DFT results

| Compound | Space group | Case | Functional | Mean density of states in a window of roughly ±0.4 eV centred on E_F [states/eV per atom] |
|---|---|---|---|---|
| BaInO3 | Pm-3m, #221 | neutral antisite Ba on the In sublattice (Ba(In)), 35-atom cell | HSE | 0.308 |
| NbPd9Al2 | P4/mmm, #123 | neutral vacancy on the Pd sublattice (V(Pd)) (site 2 of 4), 48-atom cell | WC | 0.429 |
| Sr2Ag3InBi4 | C222 | Pd substituting for Ag (4-fold site), 1 in 9 | SOGGA | 0.325 |
| La6YS8 | I4/mmm, #139 | - | AM05 | 0.449 |